First-principles data

At the r²SCAN level, Tl4TiO4 in #2 shows a mass per unit volume of 7.18 g/cm³, an energy above the convex hull of competing phases of 46 meV/atom and an atomisation energy per atom of 4.27 eV atom⁻¹. At the r²SCAN level, AuScGeO5 in #2 shows a mass per unit volume of 7.16 g/cm³ and an atomisation energy per atom of 4.99 eV atom⁻¹. According to r2SCAN+U, Fe2TcO5 in C2/c has a mass per unit volume of 5.79 g/cm³ and an energy above the convex hull of competing phases of 25 meV/atom. According to r2SCAN+rVV10, ZnIr2S5 in #12 has a mass per unit volume of 7.34 g/cm³ and an atomisation energy per atom of 4.56 eV atom⁻¹. At the r2SCAN+rVV10 level, AgAsSe3 in Pc (no spin) shows a mass per unit volume of 5.03 g/cm³ and an atomisation energy per atom of 2.88 eV atom⁻¹. According to r2SCAN+rVV10, YZrAsS5 in #2 has a mass per unit volume of 4.23 g/cm³, an energy above the convex hull of competing phases of 60 meV/atom and an atomisation energy per atom of 5.05 eV atom⁻¹. According to r2SCAN+rVV10, ZnAl2TaS6 in P2/c has a mass per unit volume of 4.45 g/cm³, an energy above the convex hull of competing phases of 35 meV/atom, an atomisation energy per atom of 4.78 eV atom⁻¹ and a total density of states (TDOS) at EF of 0.06 per eV per atom. At the r²SCAN level, MoCo3Ni3 in #59 shows a mass per unit volume of 9.16 g/cm³, an energy above the convex hull of competing phases of 176 meV/atom, an atomisation energy per atom of 4.68 eV atom⁻¹ and a total density of states (TDOS) at EF of 0.66 per eV per atom. At the r²SCAN level, Cu2Ru2O5 in C2/m shows a mass per unit volume of 6.16 g/cm³, an energy above the convex hull of competing phases of 97 meV/atom and an atomisation energy per atom of 4.71 eV atom⁻¹. At the r2SCAN+rVV10 level, Mg3O2Se in #36 shows a mass per unit volume of 3.37 g/cm³, an energy above the convex hull of competing phases of 132 meV/atom and an atomisation energy per atom of 4.68 eV atom⁻¹. At the r²SCAN level, Ga3ZrO6 in #58 shows a mass per unit volume of 5.44 g/cm³, an energy above the convex hull of competing phases of 174 meV/atom and an atomisation energy per atom of 5.47 eV atom⁻¹. According to r²SCAN, PdAgGa2 in #12 has a mass per unit volume of 8.91 g/cm³, an energy above the convex hull of competing phases of 21 meV/atom, an atomisation energy per atom of 3.48 eV atom⁻¹ and a total density of states (TDOS) at EF of 0.27 per eV per atom. At the r2SCAN+rVV10 level, Si4SO10 in #5 shows a mass per unit volume of 2.23 g/cm³, an energy above the convex hull of competing phases of 45 meV/atom and an atomisation energy per atom of 6.00 eV atom⁻¹. At the r²SCAN level, ZrNbSe in #129 shows a mass per unit volume of 7.01 g/cm³, an atomisation energy per atom of 5.83 eV atom⁻¹ and a total density of states (TDOS) at EF of 0.577 per eV per atom. At the r²SCAN level, MgFeGe in #58 shows a mass per unit volume of 5.19 g/cm³, an atomisation energy per atom of 3.38 eV atom⁻¹ and a total density of states (TDOS) at EF of 0.417 per eV per atom. At the r²SCAN level, BaCu3Ga5 in #191 shows a mass per unit volume of 6.22 g/cm³, an energy above the convex hull of competing phases of 81 meV/atom, an atomisation energy per atom of 3.35 eV atom⁻¹ and a total density of states (TDOS) at EF of 0.31 per eV per atom.